{"compound": "HfGe2Si3N8", "space_group": "#166", "system": "tin substituting for silicon, 1 of 6 replaced", "method": "HSE06 hybrid DFT", "calculated widest band gap in the vicinity of the Fermi level [eV]": 2.335, "calculated HOMO-LUMO gap [eV]": 2.335}
{"compound": "Mg3VO4", "space_group": "#65", "method": "r2SCAN meta-GGA", "calculated widest band gap in the vicinity of the Fermi level [eV]": 2.033, "calculated HOMO-LUMO gap [eV]": 2.033}